Within r²SCAN, CrPtO4 (I41md, tetragonal) is found to have an average spin moment per Cr atom including induced moments of 2 Bohr magnetons. MoCuRbCl6 (C2, monoclinic) was studied in r2SCAN+U+rVV10, where its average spin moment per Cu atom including induced moments equals 1 Bohr magnetons and its average spin moment per Mo atom including induced moments equals 3 Bohr magnetons. Within r²SCAN, OsTiSrO6 (C2, monoclinic) is found to have an average spin moment per Os atom including induced moments of 2 Bohr magnetons. TiCrLaBaO6 (F-43m, cubic) was studied in r2SCAN+U, where its average spin moment per Cr atom including induced moments equals 3 Bohr magnetons. Within r2SCAN+U, Fe2EuCl8 (P2/c, monoclinic) is found to have an average spin moment per Eu atom including induced moments of 6.91 Bohr magnetons and an average spin moment per Fe atom including induced moments of 4.95 Bohr magnetons. Within r²SCAN, Ba2YReO6 (Fm-3m) is found to have an average spin moment per Re atom including induced moments of 1.98 Bohr magnetons. TaCr2MnO8 (Cmmm, orthorhombic) was studied in r2SCAN+U, where its average spin moment per Mn atom including induced moments equals 3 Bohr magnetons and its average spin moment per Cr atom including induced moments equals 2.5 Bohr magnetons. Mo2GdCsO8 (P2/c, monoclinic) was studied in r²SCAN, where its average spin moment per Gd atom including induced moments equals 7 Bohr magnetons. Within r²SCAN, Pt3Ni4Ti (I4/mmm, tetragonal) is found to have an average spin moment per Ti atom including induced moments of 0.15 Bohr magnetons and an average spin moment per Ni atom including induced moments of 0.25 Bohr magnetons. Within r²SCAN, CrMg2N3 (Cmc21, orthorhombic) is found to have an average spin moment per Cr atom including induced moments of 1 Bohr magnetons. Within r2SCAN+U, Na2Mn(SO4)2 (C2/c) is found to have an average spin moment per Mn atom including induced moments of 5 Bohr magnetons. Within r²SCAN, RhPd4Pt3 (Pmm2) is found to have an average spin moment per Rh atom including induced moments of 1.22 Bohr magnetons. Within r2SCAN+U, LiCoGaF6 (P42nm) is found to have an average spin moment per Co atom including induced moments of 3 Bohr magnetons. Within r²SCAN, OsRb4O4 (I4/m, tetragonal) is found to have an average spin moment per Os atom including induced moments of 2 Bohr magnetons. ZrNiBa2S5 (Cmc21, orthorhombic) was studied in r²SCAN, where its average spin moment per Ni atom including induced moments equals 1.84 Bohr magnetons. AlMnV6 (Amm2, orthorhombic) was studied in r²SCAN, where its average spin moment per Mn atom including induced moments equals 1.78 Bohr magnetons. Within r2SCAN+U, BiCoO5As (P-1, triclinic) is found to have an average spin moment per Co atom including induced moments of 3 Bohr magnetons. CuCaO2 (P21/m, monoclinic) was studied in r²SCAN, where its average spin moment per Cu atom including induced moments equals 0.75 Bohr magnetons. RuCo2Ba3O9 (Cm, monoclinic) was studied in r²SCAN, where its average spin moment per Ru atom including induced moments equals 2.8 Bohr magnetons. Within r2SCAN+U, MnP2O6 (C2/c) is found to have an average spin moment per Mn atom including induced moments of 5 Bohr magnetons. Within r²SCAN, IrAlO4 (Cmmm, orthorhombic) is found to have an average spin moment per Ir atom including induced moments of 1.39 Bohr magnetons. Within r2SCAN+U, CaCoPoO5 (C2/c) is found to have an average spin moment per Co atom including induced moments of 3 Bohr magnetons. Within r2SCAN+U, Li2Tl2NiF6 (R-3m) is found to have an average spin moment per Ni atom including induced moments of 2 Bohr magnetons. CrNbF6 (P-1) was studied in r2SCAN+U, where its average spin moment per Cr atom including induced moments equals 4 Bohr magnetons and its average spin moment per Nb atom including induced moments equals 1 Bohr magnetons.